compound & symmetry & system & method & result \\
\hline
MnRu$_{5}$Ga$_{4}$ & #123 & same cell size and shape as MnCo$_{5}$Ga$_{4}$ & PBEsol & electronic DOS in a window of about ±0.2 eV centered on the Fermi energy 0.647 states/eV per atom; DOS spin polarization near E$_{F}$ 20.61 %; modulus of rigidity (Hill average) 174.8 GPa; E$_{VRH}$ 463.8 GPa; elastic constant C$_{11}$ 590.7 GPa; elastic constant C$_{12}$ 377.2 GPa \\
NiAgCu$_{5}$ & #160 & +2% biaxial strain parallel to (0001), zero out-of-plane strain & HSE06 & electronic DOS in a window of about ±0.2 eV centered on the Fermi energy 0.329 states/eV per atom; elastic strain energy 9.245 meV/atom; half-trace of the in-plane stress tensor (compression negative) 5.357 GPa \\